chemisorbed oxygen on Mo(110) dosed at 600 K with 300 L of O₂ was studied in the mean of r²SCAN and BEEF-vdW, where its adsorption energy of the last O atoms equals -3.22 eV and its mean O adsorption energy equals -3.78 eV.